DFT results

tetragonal ZrGeO$_4$ in No. 119, at 2 GPa | DFT (PBEsol) | lowest zone-center optical phonon frequency (negative if imaginary): 156.2 cm-1 | ε$_∞$ (isotropic average): 4.399 | direction-averaged n(0): 2.097 | linear birefringence (e-ray index minus o-ray index): 0.021
L12 NbRu$_3$, -2.4% biaxial (001) strain at constant perpendicular cell length | DFT (PBEsol) | lowest zone-center optical phonon frequency (negative if imaginary): 162.7 cm-1
rhombohedral BaFe$_2$HfO$_6$ in No. 155 | MACE-MPA-0 (machine-learned potential) | lowest zone-center optical phonon frequency (negative if imaginary): -231.9 cm-1
BN in Fmm2, -3% uniaxial strain along [010], other dimensions held | r2SCAN+rVV10 | lowest zone-center optical phonon frequency (negative if imaginary): 759.1 cm-1
orthorhombic CdZnSeTe in No. 25, -2.4% (100) biaxial strain | DFT (PBE) | lowest zone-center optical phonon frequency (negative if imaginary): 43.18 cm-1
rhombohedral PbMgS$_2$ in No. 160 | MACE-MPA-0 (machine-learned potential) | lowest zone-center optical phonon frequency (negative if imaginary): 36.48 cm-1
rhombohedral B$_2$NP in No. 160 | DFT (PBEsol) | lowest zone-center optical phonon frequency (negative if imaginary): 289.6 cm-1
MnFe2Pd4Pt5 in Pmm2 | SevenNet-l3i5 (machine-learned potential) | lowest zone-center optical phonon frequency (negative if imaginary): 60.38 cm-1
ZnCl$_2$, isolated sheet, strained -2% along both in-plane axes | PET-MAD-S 1.6 (machine-learned potential) | lowest zone-center optical phonon frequency (negative if imaginary): 122.7 cm-1
cubic CsSb$_2$ in No. 227 | PET-OMAD-S (machine-learned potential) | lowest zone-center optical phonon frequency (negative if imaginary): 24.83 cm-1
cubic Al$_4$SbAs$_3$ in No. 215, +1.5% biaxial (001) strain at constant perpendicular cell length | PET-OMAD-S+D3(BJ) (machine-learned potential) | lowest zone-center optical phonon frequency (negative if imaginary): 75.71 cm-1
tetragonal Tl$_2$ClI in No. 123 | DFT (r2SCAN) | lowest zone-center optical phonon frequency (negative if imaginary): -32.31 cm-1 | ε$_∞$ (isotropic average): 4.720 | direction-averaged n(0): 2.172